Calculated properties

According to r2SCAN ΔSCF on r2SCAN+rVV10 geometries, a surface Ru atom (bonded to H and 9 Ru, and to C of the adsorbate; 1.2 Å below the adsorbate-free surface's top heavy atom) beside reacted AlMe3 (split into C2H6Al (on O and Ru) and CH3 (on Ru)) on (2×2)-O_hcp/Ru(0001) at θ_O = 0.25 (θ = 0.99 nm⁻²) (remark: its lab check passed, but had no case like this; other products may be lower) has a Ru 3d5/2 core-electron binding energy (CEBE) from EF on a scale anchored to one measured line of 279.64 eV, a ΔBE(Ru 3d5/2) vs. the substrate peak of -0.35 eV, a Ru 3d5/2 BE shift from the substrate line (initial-state part only) of -0.32 eV and a relaxation contribution to the Ru 3d5/2 chemical shift with respect to the substrate peak of -0.03 eV.